Computed values

At the r²SCAN level, the (102) surface of Cu2BeSiSe4 (space group I-42m) shows a surface energy of 0.44 J/m^2.